We ran r²SCAN on Zr2CS MAX phase (space group P63/mmc) and found that its surface energy of the most stable facet and termination is 1.70 J/m² and its work function Φ for the most stable facet and termination is 5.11 eV.